First-principles data

(001)-oriented PbBi6O20P4 surface (P-1, no. 2), against: InP by band alignment (HSE06, as a correction to r2SCAN) (remark: about 0.8 eV less on a face of like energy) → HSE06 limiting barrier height for carriers from InP 1.64 eV